Computed values

Crystal & Space group & Case & Functional & on-site spring constant k$_{min}$ of gadolinium in the most compliant direction [eV/Å²] & on-site IFC of Gd (intermediate axis) [eV/Å²] & Gd self-force constant along the stiffest principal axis [eV/Å²] \\
\hline
rhombohedral GaInZnO$_4$ & R3m & Gd replacing Ga, ordered cell, neutral defect & r²SCAN & 18.7 & 22.5 & 22.5 \\